formula & space group & system & method & volume [Å3/atom] \\
\hline
CuNiCo & I4mm & -2% biaxial strain in the (100) plane & EAM (force field) & 11.0 \\
SbB$_7$N$_8$ & Amm2 & - & rev-vdW-DF2 & 10.1 \\